First-principles data

Calculations on orthorhombic WNb (001) [Cmmm] with the study of adsorption in HSE06 (starting from r2SCAN's structures) yield an adsorption energy E_ads of CO calculated with the HSE06 hybrid functional of -2.37 eV.